crystal  symmetry  case  method  result
ZrSn(PO4)2  C2/m  O 1s core level, reference: IrO2, in space group 136  r2SCAN  core-electron binding energy (CEBE) measured from the VB top 529.63 eV; XPS chemical shift -0.37 eV; initial-state term of the binding energy shift ΔE_B -2.72 eV; BE shift due to core-hole screening 2.35 eV
calcium molybdate (CaMoO4)  C2/m  O 1s core level, reference: IrO2, in space group 136  r2SCAN  core-electron binding energy (CEBE) measured from the VB top 528.09 eV; XPS chemical shift -1.91 eV; initial-state term of the binding energy shift ΔE_B -3.66 eV; BE shift due to core-hole screening 1.74 eV
ordered W0.25Mo0.75Se2  P-6m2  W 4f7/2 core level  HSE06  core-electron binding energy (CEBE) measured from the VB top 31.22 eV
Ba2InRuO6  P-3m1  O 1s core level, reference: IrO2, in space group 136  r2SCAN  core-electron binding energy (CEBE) measured from the VB top 528.26 eV; XPS chemical shift -1.74 eV; initial-state term of the binding energy shift ΔE_B -2.59 eV; BE shift due to core-hole screening 0.85 eV